Task: estimate the r²SCAN+rVV10 result for bis(cyclopentadienyl)ruthenium adsorbed on bare platinum(111) (slab cell with a surface area of 1.07 nm²) (remark: crowded by its periodic images; its electronic state is in doubt; the adsorbed molecule has a nearly broken bond).
Answer: shortest Ru–Pt distance between the molecule and the surface (Ru in the molecule, Pt in the surface) 2.50 Å, shortest C–Pt distance between the molecule and the surface (C in the molecule, Pt in the surface) 2.07 Å, relative lengthening of the molecule's most elongated Ru-C bond upon adsorption 109 % and sum of the Bader net atomic charges over the adsorbed molecule 0.52 e